{"formula": "Sc6ZnBi2", "sg": "No. 189", "case": "(10-10) slab, 6.7 Å thick film", "xc": "BEEF-vdW", "remark": "doubtful: it includes the strain energy of another functional's geometry", "surface energy γ [J/m2]": 0.98}
{"formula": "NbSiSe", "sg": "No. 129", "xc": "PET-OMAD-S (machine-learned potential)", "remark": "doubtful: it includes the strain energy of another functional's geometry", "formation energy per atom [eV/atom]": -0.78}
{"formula": "NbV6Mo2", "sg": "No. 12", "case": "(100) slab, 9.1 Å thick film", "xc": "HISS", "computed band gap E_g [eV]": 0.00}
{"formula": "Ca4In3", "sg": "No. 148", "xc": "DFT (LDA)", "electronic DOS in a window of about ±0.4 eV centered on the Fermi energy [states/eV per atom]": 0.555}